First-principles data

1. 2H-lanthanum dibromide, sheet, 4-layer slab: PBE+D3(BJ) vacuum work function 4.05 eV